At the vdW-DF3-opt2 level, La3CuPbS7 in P63, No. 173 (remark: doubtful: it includes the strain energy of another functional's geometry) shows an enthalpy of formation of -1.61 eV per atom.
According to SevenNet-l3i5 (machine-learned potential), Ti6SiGe5 in C2, No. 5 has an enthalpy of formation of -0.64 eV per atom.